Computed values

Formula & Space group & Functional & Colour parameter L* & a* (CIELAB colour) & CIELAB b* & C* \\
\hline
tetragonal Al₈Mn₄Sc & I4/mmm & r²SCAN & 79 & 0.00 & 3 & 3 \\
tetragonal CaIn₃Pt & I4mm & r²SCAN & 80 & -3 & 2 & 4 \\
Y3Pd4Zn2 & C2/m & r²SCAN & 77 & 7 & 5 & 9 \\
cubic Ag₄InSr & F4̄3m & r²SCAN & 88 & -4 & 3 & 5 \\
orthorhombic As₂Cu₈P & Immm & r²SCAN & 78 & 0.00 & 9 & 9 \\
Y2Pt4Zn5 & Fmmm & r²SCAN & 78 & 3 & 8 & 9 \\
orthorhombic Li₅Pd₆Sc & Cmmm & r²SCAN & 83 & -4 & 4 & 6 \\
trigonal Cu₂MgSi₂Y & P3̄m1 & r²SCAN & 73 & 3 & 0.00 & 3 \\
orthorhombic MgPdSn₂ & Cmcm & r²SCAN & 83 & 0.00 & -1 & 1 \\
hexagonal CNbPV & P6₃mc & r²SCAN & 76 & 1 & 2 & 3 \\
PdPt2In4 & R-3m & r²SCAN & 81 & 0.00 & 5 & 5 \\
orthorhombic platinum diantimonide & Pnnm & r²SCAN & 79 & 0.00 & -3 & 3 \\
trigonal AgCuF₆Ge & P3̄1c & r²SCAN & 27 & 0.00 & 0.00 & 0.00 \\
orthorhombic PdPt₆Zn₅ & Immm & r²SCAN & 82 & -2 & 4 & 4 \\
tetragonal Co₈Si & I4/mmm & r²SCAN & 84 & 0.00 & 4 & 4 \\
monoclinic Al₂La₃Pt₄ & C2/m & r²SCAN & 76 & 4 & 7 & 8 \\